Simulation summary

We ran PET-OMat-S (machine-learned potential) on CrGe2SeS2 [Immm] (remark: doubtful: the cell and its end members may not have kept one structure) and found that its ΔH_mix relative to CrGe2Se3 (Immm) and CrGe2S3 (Immm) is 8.054 meV per atom.